First-principles data

Crystal  Symmetry  System  expt.  Theory  Remark  Result
orthorhombic PbZrO₃ (lead zirconium oxide)  Amm2  under 3 GPa pressure  -  PET-OMat-S (machine-learned potential)  -  lowest optical phonon at the zone centre (negative if imaginary) -66.09 cm⁻¹
tetragonal intermetallic PtCdInZn  P4mm  -  -  MACE-MPA-0 (machine-learned potential)  -  lowest optical phonon at the zone centre (negative if imaginary) 55.55 cm⁻¹
NbRuCoAl  P4mm  +2% uniaxial strain along [001], other dimensions held  -  SevenNet-0 (machine-learned potential)  doubtful: it relaxed to a cell whose proportions differ from the given one's by over 8%  lowest optical phonon at the zone centre (negative if imaginary) 82.60 cm⁻¹
monoclinic Ta₆WC₇ (tantalum tungsten carbide)  C2/m  -  -  MACE-MPA-0 (machine-learned potential)  -  lowest optical phonon at the zone centre (negative if imaginary) 42.18 cm⁻¹
LiCl  P63mc  -0.8% uniaxial strain along [0001]  unstrained LiCl (NaCl type, Fm-3m): electronic permittivity = 2.7 (infrared reflectivity oscillator fit)  DFT (PBE)  -  lowest optical phonon at the zone centre (negative if imaginary) 75.45 cm⁻¹; mean electronic relative permittivity 2.461
trigonal ordered In₀.₅Ga₀.₅N  P3m1  under 2 GPa pressure  -  GFN1-xTB (tight binding)  -  lowest optical phonon at the zone centre (negative if imaginary) 77.59 cm⁻¹
cubic SnHfO₃ (tin hafnium oxide)  Pm-3m  -  -  MACE-MPA-0 (machine-learned potential)  -  lowest optical phonon at the zone centre (negative if imaginary) -159.4 cm⁻¹
2H-InAs  -  -  -  DFT-LDA  -  lowest optical phonon at the zone centre (negative if imaginary) 39.96 cm⁻¹
trigonal ordered Ta₀.₅Nb₀.₅N  P3m1  -  -  PET-OMAD-S (machine-learned potential)  -  lowest optical phonon at the zone centre (negative if imaginary) 42.49 cm⁻¹
cubic intermetallic Li₂PdCd  Fm-3m  at the lattice parameters of Li₂PdAg  -  r2SCAN meta-GGA  -  lowest optical phonon at the zone centre (negative if imaginary) 110.0 cm⁻¹
cubic intermetallic MoAl₂  Fm-3m  -  -  DFT (PBEsol)  -  lowest optical phonon at the zone centre (negative if imaginary) 268.6 cm⁻¹
trigonal PtS₂ (platinum sulfide)  P-3m1  (0001) in-plane biaxial strain of +1%  -  rVV10  -  lowest optical phonon at the zone centre (negative if imaginary) 270.0 cm⁻¹
Sr2Ca2As2O  Imm2  on the lattice of Sr2Ca2Sb2O  -  r2SCAN meta-GGA  -  lowest optical phonon at the zone centre (negative if imaginary) 49.60 cm⁻¹
tetragonal intermetallic Co₃Ni₄Cu  P4mm  -  -  EAM (force field)  -  lowest optical phonon at the zone centre (negative if imaginary) 79.14 cm⁻¹
WSSe  -  two-dimensional crystal, +0.75% equibiaxial in-plane strain  -  MACE-MPA-0 (machine-learned potential)  -  lowest optical phonon at the zone centre (negative if imaginary) 175.1 cm⁻¹
cubic NiSi₂ (nickel silicide)  Fm-3m  (001) in-plane biaxial strain of -0.75%  -  GFN1-xTB (tight binding)  -  lowest optical phonon at the zone centre (negative if imaginary) 166.9 cm⁻¹
orthorhombic ZrNb₃O₈ (zirconium niobium oxide)  Cmmm  -  -  DFT-LDA  -  lowest optical phonon at the zone centre (negative if imaginary) -84.10 cm⁻¹
tetragonal LaGe₂TaO₈  I-4m2  -  -  DFT (PBE)  -  lowest optical phonon at the zone centre (negative if imaginary) 74.86 cm⁻¹; mean electronic relative permittivity 4.578; long-wavelength refractive index (mean over directions) 2.140; birefringence (extraordinary less ordinary index) 0.135
Ga3NPAs  Imm2  -  -  r2SCAN meta-GGA  -  lowest optical phonon at the zone centre (negative if imaginary) 84.05 cm⁻¹
cubic PbHfO₃  -  -  -  DFT (PBEsol)  -  lowest optical phonon at the zone centre (negative if imaginary) -111.5 cm⁻¹
trigonal CdCo₃O₄ (cadmium cobalt oxide)  P3m1  -  -  PET-OMat-S (machine-learned potential)  not the ground state  lowest optical phonon at the zone centre (negative if imaginary) 41.80 cm⁻¹
CoSe  P63/mmc  at 8 GPa  -  PET-OMat-S (machine-learned potential)  -  lowest optical phonon at the zone centre (negative if imaginary) 111.8 cm⁻¹
tetragonal intermetallic Au₂PdIn  P4/mmm  -  -  PET-MAD-S 1.6 (machine-learned potential)  -  lowest optical phonon at the zone centre (negative if imaginary) 60.39 cm⁻¹
FeCoNi2  P-3m1  -  -  PET-OMat-S (machine-learned potential)  -  lowest optical phonon at the zone centre (negative if imaginary) 104.3 cm⁻¹